Relaxed structures from a DFT study of the etch step (*Ge)(*GeH)2Ge• + ClF3(g) → (*Ge)(*GeH)2GeF + ClF2(g) (the dangling bond taking F from ClF3) on Ge(110), with one H on each top Ge atom

They can include metastable forms, forms that only their symmetry keeps from distorting, and reference structures, such as a clean host or a free molecule. Many lattices were held, and may come from another functional. Learned potentials proposed many of the starting structures, and made any amorphous part.

A slab (1 Cl, 3 F, 60 Ge and 23 H atoms, net moment 1 μB), relaxed in r2SCAN+rVV10 with the first 24 atoms held:
87
Lattice="11.9997 0 0 0 11.3135 0 0 0 27.5" pbc="T T F"
H 2 0.518 6
H 6 0.518 6
H 10 0.518 6
H 0 3.724 6
H 4 3.724 6
H 8 3.724 6
H 2 6.175 6
H 6 6.175 6
H 10 6.175 6
H 0 9.381 6
H 4 9.381 6
H 8 9.381 6
Ge 2 1.414 7.253
Ge 6 1.414 7.253
Ge 10 1.414 7.253
Ge 0 2.828 7.253
Ge 4 2.828 7.253
Ge 8 2.828 7.253
Ge 2 7.071 7.253
Ge 6 7.071 7.253
Ge 10 7.071 7.253
Ge 0 8.485 7.253
Ge 4 8.485 7.253
Ge 8 8.485 7.253
Ge 1.999 0.001 9.24
Ge 9.999 0.001 9.239
Ge 0 4.243 9.239
Ge 3.998 4.245 9.238
Ge 8.003 4.245 9.236
Ge 2.001 5.66 9.239
Ge 6.001 5.659 9.241
Ge 10 5.661 9.24
Ge 3.996 9.892 9.247
Ge 8.003 9.891 9.248
Ge 11.998 9.896 9.24
Ge 5.999 11.296 9.226
Ge 2.002 1.41 11.239
Ge 6.002 1.415 11.22
Ge 10.002 1.41 11.236
Ge 0.002 2.832 11.238
Ge 4.004 2.827 11.232
Ge 8 2.827 11.229
Ge 1.999 7.06 11.244
Ge 6.004 7.063 11.249
Ge 10.006 7.059 11.248
Ge 0.003 8.481 11.235
Ge 4.005 8.482 11.249
Ge 8.001 8.484 11.252
Ge 6.004 0.004 13.208
Ge 0.002 4.227 13.25
Ge 4.01 4.239 13.233
Ge 7.995 4.231 13.233
Ge 1.999 5.651 13.248
Ge 0.004 9.887 13.233
Ge 2.009 11.296 13.226
Ge 10.003 11.299 13.223
Ge 10.002 5.649 13.251
Ge 6.005 5.664 13.263
Ge 4.015 9.898 13.261
Ge 7.996 9.902 13.264
Ge 1.989 1.375 15.223
Ge 10.026 1.367 15.224
Ge 0.004 2.783 15.222
Ge 2.003 7.085 15.223
Ge 6.004 7.095 15.243
Ge 9.997 7.086 15.226
Ge 0.001 8.468 15.215
Ge 4 8.476 15.242
Ge 8.003 8.484 15.248
Ge 3.858 2.923 15.291
Ge 8.152 2.904 15.283
Ge 6.002 2.003 16.023
F 5.957 0.249 16.179
H 3.574 3.944 16.423
H 8.418 3.929 16.414
H 2.005 0.483 16.486
H 10.025 0.467 16.478
H 0.006 3.675 16.486
H 1.988 6.186 16.482
H 6.004 6.171 16.486
H 10.014 6.187 16.485
H 0.001 9.379 16.465
H 3.983 9.379 16.494
H 8.014 9.39 16.499
F 6.025 2.369 17.772
Cl 8.046 1.382 18.653
F 9.473 0.697 19.143

A slab (1 Cl, 3 F, 60 Ge and 23 H atoms, net moment 1 μB), relaxed in r2SCAN+rVV10 with the first 24 atoms held:
87
Lattice="11.9997 0 0 0 11.3135 0 0 0 27.5" pbc="T T F"
H 2 0.518 6
H 6 0.518 6
H 10 0.518 6
H 0 3.724 6
H 4 3.724 6
H 8 3.724 6
H 2 6.175 6
H 6 6.175 6
H 10 6.175 6
H 0 9.381 6
H 4 9.381 6
H 8 9.381 6
Ge 2 1.414 7.253
Ge 6 1.414 7.253
Ge 10 1.414 7.253
Ge 0 2.828 7.253
Ge 4 2.828 7.253
Ge 8 2.828 7.253
Ge 2 7.071 7.253
Ge 6 7.071 7.253
Ge 10 7.071 7.253
Ge 0 8.485 7.253
Ge 4 8.485 7.253
Ge 8 8.485 7.253
Ge 2.003 0.003 9.242
Ge 0.003 4.246 9.237
Ge 4.001 4.247 9.237
Ge 8.001 4.254 9.225
Ge 2.004 5.666 9.239
Ge 6 5.664 9.246
Ge 10.002 5.662 9.243
Ge 0.001 9.902 9.235
Ge 3.999 9.897 9.245
Ge 8.003 9.895 9.243
Ge 5.999 11.305 9.232
Ge 10 11.31 9.236
Ge 2.004 1.408 11.243
Ge 5.997 1.406 11.22
Ge 9.995 1.404 11.231
Ge 4.003 2.832 11.232
Ge 7.995 2.818 11.205
Ge 11.995 2.816 11.223
Ge 2 7.087 11.23
Ge 6.004 7.082 11.245
Ge 10.003 7.071 11.244
Ge 0.002 8.503 11.24
Ge 4.003 8.508 11.272
Ge 8.005 8.494 11.256
Ge 6.039 0.034 13.246
Ge 10.004 0.017 13.248
Ge 11.99 4.215 13.218
Ge 3.99 4.258 13.22
Ge 7.988 4.25 13.172
Ge 1.972 5.64 13.19
Ge 9.998 5.639 13.249
Ge 1.997 0.017 13.261
Ge 5.995 5.666 13.256
Ge 0.002 9.897 13.253
Ge 4.013 9.94 13.289
Ge 8.013 9.899 13.27
Ge 2.036 1.44 15.243
Ge 6.008 1.491 15.222
Ge 0.045 2.832 15.226
Ge 4.001 2.871 15.224
Ge 1.923 7.002 15.195
Ge 9.994 7.067 15.226
Ge 3.948 8.343 15.163
Ge 11.984 8.463 15.231
Ge 10.126 1.348 15.296
Ge 6.03 7.073 15.266
Ge 8.016 8.477 15.256
Ge 8.103 2.49 16.028
H 8.148 4.036 16.058
H 10.365 0.323 16.429
H 1.961 6.069 16.422
H 2.037 0.538 16.496
H 0.024 3.756 16.466
H 4.006 3.776 16.477
H 6.013 6.149 16.505
H 10.004 6.161 16.48
H 8.055 9.368 16.514
H 11.997 9.358 16.484
F 3.722 9.213 16.736
Cl 5.708 0.035 16.827
F 8.075 2.105 17.757
H 2.571 8.715 17.768
F 1.83 8.308 18.184

A slab (1 Cl, 3 F, 60 Ge and 23 H atoms, net moment 1 μB), relaxed in r2SCAN+rVV10 with the first 24 atoms held:
87
Lattice="11.9997 0 0 0 11.3135 0 0 0 27.5" pbc="T T F"
H 2 0.518 6
H 6 0.518 6
H 10 0.518 6
H 0 3.724 6
H 4 3.724 6
H 8 3.724 6
H 2 6.175 6
H 6 6.175 6
H 10 6.175 6
H 0 9.381 6
H 4 9.381 6
H 8 9.381 6
Ge 2 1.414 7.253
Ge 6 1.414 7.253
Ge 10 1.414 7.253
Ge 0 2.828 7.253
Ge 4 2.828 7.253
Ge 8 2.828 7.253
Ge 2 7.071 7.253
Ge 6 7.071 7.253
Ge 10 7.071 7.253
Ge 0 8.485 7.253
Ge 4 8.485 7.253
Ge 8 8.485 7.253
Ge 1.999 0.003 9.242
Ge 10.004 0.001 9.242
Ge 0.005 4.242 9.24
Ge 4.001 4.246 9.238
Ge 8.003 4.255 9.227
Ge 2.002 5.665 9.242
Ge 6.001 5.662 9.245
Ge 10.006 5.66 9.245
Ge 0.001 9.895 9.242
Ge 3.997 9.895 9.243
Ge 8.003 9.897 9.241
Ge 5.997 11.308 9.233
Ge 2 1.41 11.244
Ge 6 1.416 11.218
Ge 9.999 1.413 11.24
Ge -0.001 2.834 11.242
Ge 3.999 2.833 11.235
Ge 7.999 2.825 11.216
Ge 2.001 7.074 11.243
Ge 6.002 7.071 11.245
Ge 10 7.064 11.247
Ge 0.003 8.494 11.248
Ge 8.004 8.485 11.246
Ge 3.999 8.499 11.255
Ge 6.018 0.003 13.211
Ge 9.991 0.012 13.249
Ge 3.997 4.249 13.232
Ge 7.992 4.232 13.207
Ge 11.995 4.245 13.241
Ge 1.994 5.661 13.239
Ge 2.004 0.009 13.253
Ge 9.988 5.646 13.265
Ge 6 5.651 13.258
Ge 4.003 9.904 13.265
Ge 8.006 9.887 13.253
Ge 11.998 9.903 13.252
Ge 2.009 1.434 15.235
Ge 5.944 1.39 15.227
Ge 0.016 2.832 15.227
Ge 3.989 2.847 15.23
Ge 1.996 7.082 15.218
Ge 5.99 7.085 15.231
Ge 9.984 7.09 15.234
Ge 3.992 8.474 15.246
Ge 7.984 8.475 15.241
Ge 11.993 8.465 15.228
Ge 10.119 1.316 15.314
Ge 8.045 2.33 16.104
H 8.059 3.861 16.306
H 10.434 0.282 16.421
F 5.594 0.154 16.456
H 2.004 0.535 16.492
H 0.013 3.736 16.482
H 4 3.752 16.484
H 1.991 6.167 16.467
H 5.995 6.179 16.486
H 9.993 6.189 16.492
H 0.007 9.362 16.488
H 3.973 9.358 16.509
H 7.977 9.398 16.475
F 7.973 1.808 17.833
Cl 8.396 10.92 18.633
F 8.719 9.366 19.126
